Cl replacing O in PrOBr (praseodymium oxybromide) in P4/nmm was studied in DFT-HSE06 (remark: further charges may be stable; 4f levels left out), where its transition level above valence band (+1/0) equals 5.23 eV and its transition level below conduction band (+1/0) equals 0.30 eV.
N replacing O in tetragonal garnet calcium metagermanate (at (0.14, 0.47, 0.56), Wyckoff 16f) was studied in r2SCAN with HSE06 band edges (remark: further charges may be stable), where its unpaired electrons (charge 0) equals 1 and its unpaired electrons (charge -1) equals 0.00.